DFT results

LaO (Fm-3m)
functional: r2SCAN
remark: doubtful
near-Fermi-level density of states (DOS, window half-width ≈ 0.4 eV): 0.417 states/eV per atom